Computed values

Calculations on WMoSi2 [No. 99] with PET-OMAD-S (machine-learned potential) (remark: without LO-TO splitting) yield a highest-frequency Γ mode without LO–TO splitting of 369 cm-1.